DFT results

Crystal & Space group & System & Theory & Remark & Result \\
\hline
CdCuO2 & R3m & +1% uniaxial strain along [0001] & SCAN & - & net magnetic moment μ 0.25 μ_B/atom \\
ordered In0.5Ga0.5Te & I222 & +2.4% biaxial strain in the (001) plane & SCAN & doubtful: so small a gap may close between the k-points & calculated VBM–CBM gap 0.05 eV \\
calcium lead fluoride CaPbF4 & R-3m & - & PBE & - & harmonic mean of the directional hole effective masses 5.165 m_e; polycrystalline shear modulus in the Voigt-Reuss-Hill approximation 25.51 GPa; polycrystalline Young's modulus (Hill) 68.41 GPa; elastic constant C11 98.67 GPa; elastic constant C12 55.74 GPa \\
magnesium zinc oxide Mg5ZnO6 & Cmmm & - & PBEsol & - & mean atomic volume 9.4 Å3/atom \\